At the r2SCAN+rVV10 level, a single Si atom adsorbed on Cu(111) shows a shortest distance to an Cu atom at the most stable adsorption site of 2.28 Å, an adatom z coordinate at its ground-state site, with the clean surface's topmost atom at z = 0 of 1.72 Å, a Bader charge at the lowest-energy site of 0.31 e, an unsigned Hirshfeld spin moment of the adatom in its ground-state adsorption site of 0.00 μ_B and an E_hcp − E_fcc of 0.046 eV.